Simulation summary

crystal; case; functional; remark; Ce contribution to the conduction band minimum [%]; minority-spin CBM minus majority-spin CBM [eV]
Ce-doped α-Ga2O3 (space group R-3c), 1.56% Ce on the Ga sublattice, 6.5×10²⁰ cm⁻³; without spin-orbit coupling, periodic arrangement of neutral dopant atoms, undoped bulk r2SCAN cell dimensions; TASK on r2SCAN geometries; "not checked against measurements; dopant states pin the Fermi level, so the carrier count is an estimate"; 0.7; 0.005
c-SrTiO3:Ce (Pm-3m) with Ce_Sr on 6.25% of Sr sites, 1.0×10²¹ cm⁻³; without spin-orbit coupling, periodic arrangement of neutral dopant atoms, undoped bulk r2SCAN cell dimensions; TASK on r2SCAN geometries; "not checked against measurements; forms that distort the whole host were lower"; 0.2; 0.000